Formula & Symmetry & Functional & Remark & Result \\
\hline
O$_6$PaRa$_2$Sc & Fm$\bar{3}$m & PBE & - & density 8.36 g/cm³; cohesive energy 6.53 eV/atom \\
I$_4$TlY & P$\bar{6}$2m & r2SCAN & - & magnetic moment 0.00 μB/atom \\
barytocalcite barium calcium carbonate & - & r2SCAN & - & formation energy -2.44 eV/atom \\
Mn$_4$O$_{12}$PrSr$_3$ & Amm2 & r2SCAN & 4f moments left out & largest atomic moment 2.64 μB; magnetisation 0.00 T; size of the spin polarisation at Fermi level 0.0 %; lead of parallel spins over the best other order -19 meV per magnetic atom \\